{"compound": "trigonal Co1 Pt1", "space_group": "P-3m1", "method": "EAM (force field)", "lowest zone-centre optic mode frequency (negative when imaginary) [cm⁻¹]": 61.99}
{"compound": "tetragonal Au2 In1 Mg3(101) surface", "space_group": "P4/mmm", "system": "slab thickness = 9.5 Å", "method": "r2SCAN", "WF [eV]": 3.87}